First-principles data

Compound & Space group & System & expt. & Theory & Result \\
\hline
orthorhombic Y$_2$Ni$_2$O$_5$ & Cmcm, orthorhombic & - & - & r2SCAN+U & largest site-resolved magnetic moment 1.67 μ_B; μ_0M_s 0.00 T; magnetic energy difference ΔE = E$_{other}$ − E$_{FM}$ (lowest-energy other order) -3 meV per magnetic atom \\
monoclinic CdTeS$_3$ & P2$_1$/c, monoclinic & - & - & DFT (r2SCAN) & bulk elastic modulus 21 GPa \\
triclinic YTi$_4$N$_5$ & P-1, triclinic & - & - & DFT (r2SCAN) & enthalpy of formation -1.85 eV/atom \\
orthorhombic ZnAlCrO$_4$ & Imma, orthorhombic & - & - & r2SCAN+U & magnetic moment per atom 0.00 Bohr magnetons per atom \\
monoclinic AlNO$_4$ & Cm, monoclinic & - & - & r2SCAN+rVV10 & magnetic moment per atom 0.00 Bohr magnetons per atom \\
trigonal Nb$_4$Mn$_6$CoSi & P-3m1, trigonal & - & - & DFT (r2SCAN) & enthalpy of formation -0.20 eV/atom \\
hexagonal ZrTi$_3$Mo$_2$Fe$_{12}$ & P-62m, hexagonal & (10-10) face & - & DFT (r2SCAN) & surface energy per unit area 2.54 J/m^2 \\
hexagonal Ti$_6$Cr$_6$Ge$_5$Sb & P-62m, hexagonal & - & - & DFT (r2SCAN) & magnetic moment per atom 0.60 Bohr magnetons per atom \\
TiF4 & P-421m & - & TiF4 (Pnma): density = 2.8 g/cm³ (298 K), cohesive energy = 5.06 eV per atom (heats of formation) & r2SCAN+rVV10 & D$_{calc}$ 3.37 g/cm^3; cohesive energy per atom 5.35 eV/atom \\
perovskite CaIrO$_3$ & - & (121) face & - & DFT (r2SCAN) & WF 5.07 eV \\
monoclinic LuBiMn$_2$Si$_2$O$_{10}$ & C2, monoclinic & - & - & hybrid DFT (HSE06) & cell volume per atom 11.6 Å³/atom \\
cubic Ti$_4$Cu$_{11}$Zn & Pm-3m, cubic & - & - & DFT (r2SCAN) & bulk elastic modulus 156 GPa \\
TbFe4Ge2 & P42/mnm, No. 136 & - & - & DFT (r2SCAN) & current spin polarization P (maximized over direction) 0.00 %; largest altermagnetic splitting between spin-up and spin-down bands 0.00 eV; average AM spin splitting 0.000 eV; energy gain of the most stable altermagnetic configuration over the lowest non-altermagnetic one -60.3 meV per magnetic atom \\
hexagonal LaCo$_4$Ru & P-6m2, hexagonal & double counting: fixed, bands: r2scan, kelvin: 600 & - & r2SCAN+DMFT at 600 K with a fixed double counting & magnetic-ion contribution to the states at the poorer edge of the DMFT gap (0 if there is no gap or a wide band sets it) 0.00 % \\
orthorhombic CaNbV$_2$N$_5$ & Cmcm, orthorhombic & - & - & DFT (r2SCAN) & enthalpy of formation -1.17 eV/atom \\
Lu3CuO6 & P-1 & - & - & r2SCAN+U & modulus of rigidity 76 GPa; elastic modulus 197 GPa \\
Cs8VAs14O3F & P1 & - & - & r2SCAN+rVV10 & bulk elastic modulus 11 GPa \\
1T'''-MoS$_2$ & P31m, trigonal & - & MoS2 (P63/mmc): formation enthalpy = -276 kJ/mol, or -0.954 eV/atom & r2SCAN+D4 & enthalpy of formation -0.80 eV/atom \\
orthorhombic Ni$_5$PtO$_8$ & Immm, orthorhombic & - & - & hybrid DFT (HSE06) & HSE06 mean altermagnetic band splitting 0.050 eV \\
trigonal Mg$_3$ScN$_3$ & P-31m, trigonal & - & - & DFT (r2SCAN) & calculated bandgap energy 1.68 eV \\
hexagonal Mg$_3$MoN$_4$ & P6$_3$mc, hexagonal & - & - & hybrid DFT (HSE06) & calculated direct gap E$_g$^dir 4.38 eV \\
orthorhombic Mn$_3$Sn & Pmmn, orthorhombic & - & - & r2SCAN+rVV10 & magnetic moment per atom 0.77 Bohr magnetons per atom \\
orthorhombic Yb$_2$MgF$_6$ & Cmce, orthorhombic & - & - & DFT (r2SCAN) & cell volume per atom 12.7 Å³/atom \\
orthorhombic Ca$_4$Nd$_4$Cu$_3$Al$_2$O$_{16}$ & Cmcm, orthorhombic & - & - & DFT (r2SCAN) & D$_{calc}$ 5.92 g/cm^3; decomposition energy (negative if stable) 33 meV atom⁻¹; DOS at the Fermi level 0.00 per eV per atom \\